| formula | space group | system | method | remark | expansion normal to the fault plane [Å] |
|---|---|---|---|---|---|
| Rh | Fm-3m, no. 225 | coherent twin boundary on (111) | r2SCAN meta-GGA | rough | 0.00 |
| Be | P63/mmc, no. 194 | coherent twin boundary on (10-12) | r2SCAN meta-GGA | rough | 0.03 |
| Ge | Fd-3m, no. 227 | inclusion of four hexagonally stacked layers on (111), both interfaces combined | r2SCAN meta-GGA | - | 0.07 |
| CdTe | F-43m, no. 216 | intrinsic stacking fault on (111), electron concentration 10×10²⁰ cm⁻³ | r2SCAN meta-GGA | - | 0.013 |